Computed values

tellurium(IV) oxide (space group P2_12_12_1, #19), nickel atom occupying a tellurium lattice site (NiTe), 25% Ni doping / PBEsol+U / calculated widest gap near the Fermi level: 1.030 eV / calculated gap between filled and empty levels: 1.030 eV [measured: undoped TeO2 (amorphous): optical gap = 3.79 eV (UV optical absorption)]
BaSrPBr(11-20) surface (space group R3m, #160), 6.8 Å thick film / PBEsol+D3(BJ) / electron affinity: 2.4 eV